Computed values

pristine tungsten (110) substrate, surface W atom (bonded to 10 W, and to Ti and I of the adsorbate; level with the adsorbate-free surface's top heavy atom; one of 4 alike) beside reacted TiI4 (split into I3Ti (on W) and I (on W)), surface coverage 0.88 nm⁻² by PBEsol ΔSCF on r2SCAN+rVV10 geometries (remark: its lab check passed, but had no case like this; other products may be lower) → BE(W 4f7/2) relative to the Fermi edge with single-line experimental calibration 31.12 eV, ΔBE(W 4f7/2) vs. the substrate peak -0.27 eV
pristine iridium (111) substrate, W atom (in Cl3W; bonded to 3 Cl, and to 4 Ir of the surface) of the adsorbed product of the step WCl4* → WCl3* + Cl* (earlier: WCl5 dissociates at its bond to Cl), surface coverage 0.98 nm⁻² by PBEsol ΔSCF on r2SCAN+rVV10 geometries (remark: its lab check passed, but had no case like this; its calibration, in a metal, may not carry over; the product may have lower forms; less sure for a transition metal in a compound) → BE(W 4f7/2) relative to the Fermi edge with single-line experimental calibration 32.26 eV
HfO2 (amorphous, 6.7 surface OH per nm²), W atom (in Cl5W; bonded to 5 Cl, and to O of the surface) of reacted WCl6 (split into Cl5W (on Hf and O) and Cl (on Hf)), surface coverage 0.84 nm⁻² by r2SCAN ΔSCF on r2SCAN+rVV10 geometries (remark: its lab check passed, but had no case like this; one small patch, and a learned potential made the glass; its calibration, in a metal, may not carry over; other products may be lower; less sure, as electrons probably drifted into a level that the hole pulls down; functionals disagree widely; less sure for a transition metal in a compound) → EB(W 4f7/2) (adsorbate-free surface E_vac = 0, calibrated to one experimental line) 40.79 eV
α-cristobalite SiO2(101) with 4.9 single silanols per nm², W atom (in Cl3HSW; bonded to 3 Cl and S, and to O of the surface) of the adsorbed product of the step O-WCl4* + H2S → O-WCl3(SH)* + HCl (earlier: WCl5 binds at O-H and loses Cl as HCl), coverage 0.61 per nm² by PBEsol ΔSCF on r2SCAN+rVV10 geometries (remark: its lab check passed, but had no case like this; its calibration, in a metal, may not carry over; the product may have lower forms; about the mean of a spin-split line; less sure for a transition metal in a compound) → EB(W 4f7/2) (adsorbate-free surface E_vac = 0, calibrated to one experimental line) 40.69 eV
F/a-Al2O3 at 7.2 F atoms nm⁻², W atom (bonded to 6 C) of intact adsorbed W(CO)6, surface coverage 0.90 nm⁻² by PBEsol ΔSCF on r2SCAN+rVV10 geometries (remark: its lab check passed, but had no case like this; one small patch, and a learned potential made the glass; the surface is metastable, as it has a lower form; its calibration, in a metal, may not carry over; less sure for a transition metal in a compound) → EB(W 4f7/2) (adsorbate-free surface E_vac = 0, calibrated to one experimental line) 38.45 eV